{"formula": "amorphous InGaZnO4 (cooled at 270 K/ps)", "case": "Ga atom (neighbours O at 1.85, 1.86 and 1.87 Å; H at 1.57 Å; nearest metal Zn at 2.63 Å; 1.57 Å from the defect) at interstitial H (charge -1; as H on metal; nearest metals Ga at 1.6 Å, Ga at 2.0 Å, In at 2.6 Å, Zn at 3.5 Å and Zn at 3.5 Å)", "xc": "HSE06 ΔSCF on r²SCAN geometries", "remark": "not checked against measurements; a learned potential made the glass; usually not the lowest form at this charge; without the cell's charged background, about 0.2 eV higher per unit of positive charge", "ΔBE(Ga 2p) relative to the Ga mean in the defect-free film [eV]": -0.30}